Calculated properties

binary-encounter-Bethe (BEB) theory on G0W0 levels//ωB97X-D3(BJ) gives gaseous BH2(PH3) (name: dihydrido(phosphine)boron) (remark: not checked against measurements) an electron energy E_max at peak ionization cross section of 60 eV.